| formula | symmetry | system | theory | remark | result | observed |
|---|---|---|---|---|---|---|
| clean (110)-oriented RuAl surface | - | O atom (in C4O4W; bonded to C; one of 2 alike) of reacted W(CO)6 (split into C4O4W (on Al and Ru) and 2 × CO (on Ru)), coverage 1.00 per nm² | r2SCAN on r2SCAN+rVV10 geometries | other products may be lower; a charge-transfer final state, so the main line may lie higher | Q_Bader of O (final state, incl. core-hole charge) -0.72 e; increase in the adsorbate's Bader electron population with the core hole (an overestimate of the charge transfer) 0.89 | - |
| ZrSi2 | Cmcm | (131) surface, outer planes as cut: Si/Zr/Si2/ZrSi at depths of 0.0/0.1/0.2/0.4 Å, axes: 3.7 × 14.8 × 3.7 Å | rev-vdW-DF2 | not checked against measurements | workfunction 4.45 eV | ZrSi2 (Cmcm): work function = 3.8 eV (298 K) |
| single Pd-for-Ti substitution 1.0 Å under the terminating Si plane of C54 TiSi2(111) | - | axes a < b < c | r2SCAN+rVV10 on rescaled rev-vdW-DF2 geometries | the same calculation in rev-vdW-DF2 missed its lab check on pure metals; the clean surface is partly reconstructed | E_f(Pd_Ti) with respect to solid Pd and Ti 0.67 eV; ΔE_seg (this site minus the equivalent site at 4.7 Å depth) -1.14 eV | - |
| clean alpha-Al2O3 (0001) | - | ordered monolayer of the amine C4H11N (R-NH2 → RNH2*, R = butyl), 5.11 molecules per nm², 1 per cell | optB88-vdW on rev-vdW-DF2 geometries | this kind of calculation missed its lab check; such changes were mostly too negative | work function shift ΔΦ on coating (vacuum-level step, excluding band bending) -3.71 eV | - |